DFT results

In3Al2AsSb4 (space group R3m); DFT (PBEsol); cell volume per atom 31.0 Å³/atom